Computed values

Q: What does r2SCAN give for an In atom (bonded to 5 O and 1 H; to 5 O without the defect; 1.81 Å from the defect) at an O vacancy holding two H (charge 0; as two H on metals; the missing O was bonded to 3 In and 1 Ga; nearest metals Ga at 2.1 Å, In at 2.2 Å, In at 2.2 Å, In at 2.3 Å and In at 3.6 Å) in amorphous In-Ga oxide (In:Ga = 3:1) (remark: not checked against measurements; a learned potential made the glass; with the core hole its sign may differ)?
A: The initial-state ΔBE(In 1s) vs. the In mean in the defect-free film is 0.16 eV and the ΔE_B(In 1s, initial state) with respect to the same site in the defect-free cell is -0.07 eV.

Task: estimate the r2SCAN result for an In atom (bonded to 5 O and 1 H; to 6 O without the defect; 1.92 Å from the defect) at an O vacancy holding two H (charge 0; as two H on metals; the missing O was bonded to 1 In and 2 Ga; nearest metals Ga at 2.0 Å, Ga at 2.2 Å, In at 2.3 Å, Ga at 2.8 Å and Ga at 3.5 Å) in amorphous In-Ga oxide (In:Ga = 1:2) (remark: not checked against measurements; a learned potential made the glass; with the core hole its sign may differ).
Answer: initial-state ΔBE(In 1s) vs. the In mean in the defect-free film -0.37 eV and ΔE_B(In 1s, initial state) with respect to the same site in the defect-free cell 0.28 eV

Q: What does r2SCAN give for an In atom (neighbours O at 2.10, 2.11, 2.20 and 2.21 Å; H at 1.83 Å; nearest metal Zn at 3.18 Å; 1.83 Å from the defect) at two interstitial H from a split H2 (charge 0; as one H on metal and a hydroxyl; the metals nearest to either H are In at 1.8 Å, Zn at 2.3 Å, Zn at 2.4 Å, In at 2.8 Å and In at 2.8 Å) in amorphous In-Zn mixed oxide with a molar In-to-Zn ratio of 5:1 (remark: not checked against measurements; a learned potential made the glass; with the core hole its sign may differ)?
A: The initial-state ΔBE(In 1s) vs. the In mean in the defect-free film is -0.23 eV and the ΔE_B(In 1s, initial state) with respect to the same site in the defect-free cell is -0.33 eV.

Q: What does r2SCAN give for an In atom (neighbours O at 2.06, 2.06, 2.07 and 2.17 Å; nearest metal Ga at 3.15 Å; 2.32 Å from the defect) at an O vacancy (charge +2; the missing O was bonded to 2 In and 1 Ga; nearest metals Ga at 2.0 Å, In at 2.3 Å, In at 2.6 Å, Ga at 2.9 Å and Ga at 3.7 Å) in amorphous In-Ga oxide (In:Ga = 2:1) (remark: not checked against measurements; a learned potential made the glass; without the cell's charged background, about 0.2 eV higher per unit of positive charge; with the core hole its sign may differ)?
A: The initial-state ΔBE(In 1s) vs. the In mean in the defect-free film is 0.75 eV and the ΔE_B(In 1s, initial state) with respect to the same site in the defect-free cell is 0.66 eV.

Task: estimate the r2SCAN result for an In atom (bonded to 5 O; 3.77 Å from the defect) at an O vacancy holding one H (charge -1; as H on metal; the missing O was bonded to 1 In, 1 Ga and 1 Zn; nearest metals Zn at 1.5 Å, In at 2.1 Å, Ga at 2.5 Å, Zn at 3.3 Å and Zn at 3.4 Å) in amorphous In-Ga-Zn oxide (In:Ga:Zn = 5:1:3) (remark: not checked against measurements; a learned potential made the glass; it may ionize in a larger cell; metals trap two of the electrons, and in HSE06 such forms are almost never as stable as charge +1; without the cell's charged background, about 0.2 eV higher per unit of positive charge; with the core hole its sign may differ).
Answer: initial-state ΔBE(In 1s) vs. the In mean in the defect-free film 0.09 eV and ΔE_B(In 1s, initial state) with respect to the same site in the defect-free cell 0.04 eV

Task: estimate the r2SCAN result for an In atom (bonded to 4 O; to 5 O without the defect; 2.07 Å from the defect) at an O vacancy with one H 3.2 Å away (charge -1; as H on metal; the missing O was bonded to 2 In, 1 Ga and 1 Zn; the metals nearest to the vacant site are Ga at 1.5 Å, In at 1.9 Å, In at 2.1 Å, Ga at 3.7 Å and In at 3.8 Å) in amorphous indium gallium zinc oxide with an atomic ratio of In:Ga:Zn = 4:1:1 (remark: not checked against measurements; a learned potential made the glass; it may ionize in a larger cell; metals trap two of the electrons, and in HSE06 such forms are almost never as stable as charge +1; includes a lasting rearrangement of the glass; without the cell's charged background, about 0.2 eV higher per unit of positive charge; with the core hole its sign may differ).
Answer: initial-state ΔBE(In 1s) vs. the In mean in the defect-free film 0.67 eV and ΔE_B(In 1s, initial state) with respect to the same site in the defect-free cell 0.31 eV

Q: What does r2SCAN give for an In atom (bonded to 6 O; 3.88 Å from the defect) at an O vacancy holding two H (charge +2; as one H on metal and a hydroxyl; the missing O was bonded to 1 In and 2 Zn; nearest metals Zn at 1.9 Å, Zn at 2.0 Å, In at 2.1 Å, In at 3.3 Å and Ga at 3.4 Å) in amorphous indium gallium zinc oxide with an atomic ratio of In:Ga:Zn = 3:1:2 (remark: not checked against measurements; a learned potential made the glass; without the cell's charged background, about 0.2 eV higher per unit of positive charge; with the core hole its sign may differ)?
A: The initial-state ΔBE(In 1s) vs. the In mean in the defect-free film is 0.26 eV and the ΔE_B(In 1s, initial state) with respect to the same site in the defect-free cell is 0.04 eV.

Task: estimate the r2SCAN result for an In atom (bonded to 5 O and 1 H; to 6 O without the defect; 2.17 Å from the defect) at interstitial H (charge -1; as H on metal; nearest metals Zn at 1.7 Å, Ga at 2.0 Å, In at 2.2 Å, In at 2.3 Å and Zn at 2.9 Å) in amorphous In-Ga-Zn oxide (In:Ga:Zn = 2:3:1) (remark: not checked against measurements; a learned potential made the glass; usually not the lowest form at this charge; without the cell's charged background, about 0.2 eV higher per unit of positive charge; with the core hole its sign may differ).
Answer: initial-state ΔBE(In 1s) vs. the In mean in the defect-free film 0.28 eV and ΔE_B(In 1s, initial state) with respect to the same site in the defect-free cell 0.26 eV

Task: estimate the r2SCAN result for an In atom (bonded to 4 O; to 6 O without the defect; 2.04 Å from the defect) at an O vacancy (charge 0; the missing O was bonded to 2 In and 2 Ga; nearest metals Ga at 1.7 Å, Ga at 1.8 Å, In at 2.0 Å, In at 2.4 Å and In at 3.5 Å) in amorphous indium gallium zinc oxide with an atomic ratio of In:Ga:Zn = 3:2:1 (remark: not checked against measurements; a learned potential made the glass; includes a lasting rearrangement of the glass; with the core hole its sign may differ).
Answer: initial-state ΔBE(In 1s) vs. the In mean in the defect-free film 0.67 eV and ΔE_B(In 1s, initial state) with respect to the same site in the defect-free cell 0.54 eV

Q: What does r2SCAN give for an In atom (bonded to 6 O; 3.66 Å from the defect) at an O vacancy (charge 0; the missing O was bonded to 2 In and 1 Ga; nearest metals In at 1.4 Å, Ga at 1.8 Å, In at 2.9 Å, In at 3.3 Å and Zn at 3.5 Å) in amorphous indium gallium zinc oxide with an atomic ratio of In:Ga:Zn = 3:1:1 (remark: not checked against measurements; a learned potential made the glass; includes a lasting rearrangement of the glass; with the core hole its sign may differ)?
A: The initial-state ΔBE(In 1s) vs. the In mean in the defect-free film is -0.36 eV and the ΔE_B(In 1s, initial state) with respect to the same site in the defect-free cell is -0.04 eV.

Q: What does r2SCAN give for an In atom (bonded to 6 O; 2.18 Å from the defect) at an O vacancy holding one H (charge +1; as H on metal; the missing O was bonded to 2 In and 2 Zn; nearest metals Zn at 1.9 Å, In at 2.1 Å, In at 2.2 Å, Zn at 2.7 Å and Zn at 3.4 Å) in amorphous In-Zn mixed oxide with a molar In-to-Zn ratio of 1:2 (remark: not checked against measurements; a learned potential made the glass; includes a lasting rearrangement of the glass; without the cell's charged background, about 0.2 eV higher per unit of positive charge; with the core hole its sign may differ)?
A: The initial-state ΔBE(In 1s) vs. the In mean in the defect-free film is 0.31 eV and the ΔE_B(In 1s, initial state) with respect to the same site in the defect-free cell is 0.10 eV.

Task: estimate the r2SCAN result for an In atom (bonded to 6 O; 2.54 Å from the defect) at interstitial H (charge +1; as a hydroxyl; nearest metals In at 2.5 Å, In at 2.6 Å, In at 2.7 Å, In at 2.8 Å and In at 2.9 Å) in amorphous In2O3 (remark: not checked against measurements; a learned potential made the glass; without the cell's charged background, about 0.2 eV higher per unit of positive charge; with the core hole its sign may differ).
Answer: initial-state ΔBE(In 1s) vs. the In mean in the defect-free film -0.29 eV and ΔE_B(In 1s, initial state) with respect to the same site in the defect-free cell 0.09 eV